Compound; System; Theory; Remark; Reactive adsorption energy from the gas (negative if exothermic) [eV]
InMe3 adsorbed on amorphous SiO2 with 4.1 Si-CH3 per nm²; coverage 0.69 per nm², reacted: split into InC2H6 (on O) and CH3 (on Si), 1 In-C bond opened; RPBE-D3//r²SCAN+rVV10; "not checked against measurements; one small patch, and a learned potential made the glass; other products may be lower"; -1.54
Si₂H₆ adsorbed on the clean Ir(111) surface; coverage 0.98 per nm², reacted: split into Si2H2 (on Ir) and 4 × H (on Ir), 4 Si-H bonds opened; r²SCAN+rVV10; this method missed its lab check; -6.15
RuO₄ on clean Si(100)-p(2×2) with buckled dimers; coverage 0.85 per nm², reacted: 4 of its O on 1 Si, inserted into a surface bond, and in the surface 1 Si-Si bond opened; rev-vdW-DF2//r²SCAN+rVV10; the same calculation in r2SCAN+rVV10 missed its lab check; -7.10
MoO₂Cl₂/bixbyite-In₂O₃(111) (clean surface); coverage 0.56 per nm², reacted: split into MoO2Cl (on In and O) and Cl (on In), 1 Mo-Cl bond opened; ωB97M-V//r²SCAN+rVV10; "not checked against measurements; other products may be lower"; -3.68
SiCl4 adsorbed on AlN(10-10), with one OH on each top Al and one H on each top N; coverage 1.08 per nm², reacted: split into SiCl3 (on O) and Cl (unbound), 1 Si-Cl bond opened; ωB97M-V//r²SCAN+rVV10; "not checked against measurements; the surface is metastable, as it has a lower form; other products may be lower"; -1.49
Si₂H₆ adsorbed on the clean Mo(110) surface; coverage 0.89 per nm², reacted: split into 2 × SiH3 (on Mo), 1 Si-Si bond opened; r²SCAN+rVV10; "this method missed its lab check; other products may be lower"; -5.11
NF₃ adsorbed on the clean Cu(111) surface; coverage 1.14 per nm², reacted: split into NF (on Cu) and 2 × F (on Cu), 2 F-N bonds opened; rev-vdW-DF2; "the same calculation in r2SCAN+rVV10 missed its lab check; other products may be lower"; -4.04
SiHCl₃ on fluorinated wurtzite ZnO(101̄0), surface F density 11.9 × 10¹⁴ cm⁻²; coverage 0.75 per nm², reacted: split into SiHCl2 (on O) and Cl (on Zn), 1 Si-Cl bond opened; RPBE-D3//r²SCAN+rVV10; "not checked against measurements; the surface is metastable, as it has a lower form; other products may be lower"; -1.17
SF6 adsorbed on bare RuAl(110); coverage 1.00 per nm², reacted: split into SF3 (on Ru), 2 × F (on Al and Ru) and F (on Al), 3 S-F bonds opened; vdW-DF2; "the same calculation in r2SCAN+rVV10 missed its lab check; other products may be lower"; -6.60
TaCl₅ on clean C54-TiSi₂(001); coverage 0.64 per nm², reacted: split into TaCl4 (on Si and Ti) and Cl (on Ti), 1 Ta-Cl bond opened; r²SCAN+rVV10; "not checked against measurements; the thin slab distorts; the surface is metastable, as it has a lower form; other products may be lower"; -5.79
SiMe2Cl2 adsorbed on bare Ge(100), with buckled dimers (p(2×2)); coverage 0.78 per nm², reacted: split into SiC2H6Cl (on Ge) and Cl (on Ge), 1 Si-Cl bond opened; r²SCAN+rVV10; "this method missed its lab check; other products may be lower"; -1.61
1,3-dimethylimidazol-2-ylidene adsorbed on hydroxylated anatase TiO2(001), with 4.7 terminal OH per nm²; coverage 0.78 per nm², reacted: C5H9N2 (with H from the surface, unbound); ωB97M-V//r²SCAN+rVV10; "not checked against measurements; the real surface's reconstruction is left out; other products may be lower"; -2.20